diamond-cubic germanium in No. 227, substitutional chromium dopant, at the measured lattice, charge -1, spin 3/2, about C3v symmetry, nucleus: Ge with 4 Ge at 2.43 to 2.46 Å, 3.96 Å from the atom with the most spin, mean of 3 alike | DFT-HSE06 (remark: may be spin-contaminated; sensitive to the k-mesh; rough, as it's sensitive to the k-mesh; the isotropic part lacks core polarization) | isotropic hyperfine coupling A$_{iso}$ of the ⁷³Ge nucleus: -2.66 MHz | ⁷³Ge anisotropic hf coupling A$_{aniso}$ (A∥ = A$_{iso}$ + 2A_aniso): 0.15 MHz
rutile germanium dioxide in No. 136, cadmium substituting for germanium, charge 0, spin 1, about D2h symmetry, nucleus: Ge with 6 O at 1.84 to 1.91 Å, 3.48 Å from the atom with the most spin, mean of 4 alike | PBEsol on HSE06 geometries (remark: not a gapped ground state in this method; the isotropic part lacks core polarization) | isotropic hyperfine coupling A$_{iso}$ of the ⁷³Ge nucleus: 0.86 MHz | ⁷³Ge anisotropic hf coupling A$_{aniso}$ (A∥ = A$_{iso}$ + 2A_aniso): -0.14 MHz
zinc-blende SiGe in F-43m, Ag on Si's site, an ordered alloy, charge -1, spin 1, about C3v symmetry, nucleus: Ge with 4 Si at 2.39 to 2.40 Å, 6.12 Å from the atom with the most spin, mean of 3 alike | r2SCAN on HSE06 geometries (remark: the ground state is unsure; the isotropic part lacks core polarization) | isotropic hyperfine coupling A$_{iso}$ of the ⁷³Ge nucleus: -3.62 MHz | ⁷³Ge anisotropic hf coupling A$_{aniso}$ (A∥ = A$_{iso}$ + 2A_aniso): -0.68 MHz